DFT results

r²SCAN run on Sn at the symmetric [12̄10] tilt grain boundary with (101̄3) boundary plane in hcp Ru, one solute atom per 0.67 nm² (remark: not checked against measurements; the host has moments that may be an artifact) finished: surface segregation energy from a substitutional site in bulk Ru, solute left at its as-cleaved site (negative if bound) = -2.82 eV
optB88-vdW on rev-vdW-DF2 geometries run on Ni(111) (clean surface), ordered monolayer of the sulfonic acid C6H6O3S (R-SO3H → RSO3* + ½ H2, R = phenyl) (remark: this kind of calculation missed its lab check) finished: optimal packing density among 3.21, 3.85 and 4.81 (lowest energy per molecule) = 3.21 molecules/nm²
TASK run on H interstitial adjacent to the As-terminated GaAs(001)/Al₂O₃ interface, 1.0 Å into the GaAs from interface 2, the lower As-terminated (001) face of GaAs against Al2O3, bonded to 1 As at charge +1, bonded to 1 As at charge -1 (remark: one site in one model; the same calculation in HSE06 missed its lab check) finished: effective U for charge state 0 = -0.46 eV
r2SCAN+rVV10 run on cation-codoped polar orthorhombic HfO₂ containing Ca (3.12% of cation sites) and Ta (6.25% of cation sites), stress-free, one quasi-random Hf29Ta2CaO64 cell, uniform polarization reversal with oxygen crossing the cation planes, through Pbcm finished: mean anion travel with respect to the cation sublattice = 0.688 Å, Z* of an anion averaged over its travel = -2.04 e
r²SCAN run on ZnO:As (P63mc, [As] = 2.6×10²¹ cm⁻³, 6.25% of Zn sites), periodic array of neutral dopants, at the undoped r2SCAN lattice, site symmetry m (remark: not checked against measurements) finished: mean As nearest-neighbour bond length = 2.097 Å, minimum nearest-neighbour distance of As = 1.780 Å, longest bond length around As = 2.998 Å, displacement of the As atom from its ideal lattice site = 0.29 Å, avg. NN bond length of the replaced host atom (undoped) = 1.973 Å, average linear lattice expansion if the cell were free to relax = 0.346 %
r2SCAN+rVV10 run on GaN(101̄0) terminated by one F per top Ga and one H per top N, with 4.1 N/nm² substituted by 3 F apiece, 0.99 nm² cell (remark: from a provisional projection) finished: mean ICOHP of the intact Ga–N back bonds before modification, for surface Ga bonded to 2 F of the added atoms = -5.61 eV, mean ICOHP of the intact Ga–N back bonds after modification, for surface Ga bonded to 2 added F = -5.80 eV
RPBE//rev-vdW-DF2 run on Al(CH₃)₃ adsorbed on Rh(211) precovered with 1.7 hfac per nm², 1.78 nm² cell, hfac: hexafluoroacetylacetonate (remark: the same calculation in rev-vdW-DF2 missed its lab check on clean surfaces; the layer rearranges into a higher form than its reference, and a lower one may exist; an adsorbed state may be short-lived; it may split as it lands; the layer has a lower arrangement that the search missed; the search may have missed a lower arrangement of the layer; the clean surface's cell may differ in width) finished: change in adsorbate binding energy from the clean surface (positive = weakened, negative = strengthened) = 1.25 eV
DD-r2SCAN run on hexagonal GeO₂, Mg_Ge defect, net spin 0 μB at charge 0 and 1 μB at charge -1, in a metastable form at charge 0 (remark: it has rearranged away from the named sites; a lower electronic state was found; one vibration describes it poorly; from an extrapolated curve; such values missed their lab check) finished: HR factor, q = -1, starting at the q = 0 geometry = 290
HISS run on near-interfacial V_O defect with one H atom added, a-Al₂O₃ on a-SiO₂, 0.5 Å into the amorphous SiO2 from interface 1 (remark: one site in one model; the passivant doesn't stay bonded at the defect; includes a wider rearrangement of the stack; an unsure charge correction; its depth differs with its charge; the same calculation in HSE06 missed its lab check) finished: E(+3/+1) − EV, with EV of amorphous Al₂O₃ = 2.62 eV
optB86b-vdW run on a bilayer of SnSSe (Se-Sn-S from the bottom) on ZrS2 in AbC AbC stacking, sites lettered from the bottom, anions in capitals, strained to a common lattice (remark: not checked against measurements) finished: potential step ΔV (upper minus lower vacuum) = -298.9 mV, wavenumber of the rigid-layer shear mode = 17.2 cm^-1, LB mode frequency (rigid-layer approximation) = 35.3 cm^-1
r²SCAN run on amorphous In-Ga mixed oxide with a molar In-to-Ga ratio of 3:1, O atom (of a hydroxyl; neighbours Ga at 2.05 Å (which has 5 O), In at 2.20 Å (6 O), In at 2.47 Å (5 O); H at 1.000 Å; 1.0 Å from the defect) at interstitial H (charge +1; as a hydroxyl; nearest metals Ga at 2.4 Å, In at 2.6 Å, In at 2.7 Å, In at 2.9 Å and In at 3.1 Å) (remark: such values missed their lab check; a learned potential made the glass) finished: oxygen-17 quadrupolar coupling C_Q = -4.45 MHz, ηQ = 0.72
LAK with a full core hole on r2SCAN geometries run on amorphous In-Ga mixed oxide with a molar In-to-Ga ratio of 1:2, O atom (neighbours Ga at 1.84 Å (which has 5 O), In at 2.16 Å (6 O), In at 2.30 Å (6 O)), defect-free, quenched sample 4, 1 eV broadening, energy scale calibrated to ZnO's measured peak (remark: not checked against measurements; a learned potential made the glass) finished: σ_peak (O K-edge absorption, 1st of 2 peaks) = 1.06 Mb, oxygen K-edge photoabsorption cross section at peak 2 of 2 = 0.82 Mb
PBEsol on rescaled r2SCAN geometries run on tungsten nitride (W₂N) in I4₁/amd, free-standing (100) slab, 0.64 nm thick,, 3 atomic layers finished: Fermi-level DOS per atom = 0.612 states/(eV atom)
ωB97M-V//ωB97X-D3(BJ) run on gas-phase reaction SiBrI₃ + HI → SiI₄ + HBr (remark: this method missed its lab check on activation energies) finished: enthalpic barrier at 298 K from infinitely separated reactants along the singlet reaction path = 178.5 kJ/mol
r2SCAN+rVV10 run on β-Si3N4(0001) with 6.0 Cl and 6.0 NH per nm², band of the antisymmetric Si-N stretch of NH bonded to two Si (mixed with the bend of NH bonded to two Si; 9 modes per cell), 1.5 nm² cell finished: bond length averaged over the stretching bonds = 1.691 Å, Cartesian interatomic force constant along the bond = 22.8 eV/Å²
ωB97M-V/SMD//B3LYP-D4 run on second intermediate in the aqueous cleavage of the Si-O bond of Si(OH)F2-OH by H3PO4 with H3O⁺, 3 further explicit waters, etchant at 1 mol/L, its parts already together, associative path; at this point: adduct finished: Wiberg index of the scissile Si–O bond to the leaving group = 0.42, central Si atomic charge (IAO) = 2.00 e, IAO charge q(O) of the leaving atom = -0.70 e